Computed values

When a surface Hf atom (bonded to 5 O, and to P of the adsorbate; 0.9 Å below the adsorbate-free surface's top heavy atom) beside intact adsorbed PH3 on clean (001) face of HfO2 in the monoclinic phase (coverage 0.95 per nm²) is calculated with HSE06 ΔSCF on r²SCAN+rVV10 geometries (remark: its lab check passed, but had no case like this; the surface is metastable, as it has a lower form; its calibration, in a metal, may not carry over; less sure for a transition metal in a compound), the core-level Hf 4f7/2 binding energy (from the vacuum level of the adsorbate-free surface, calibrated to one measured line) is 22.05 eV.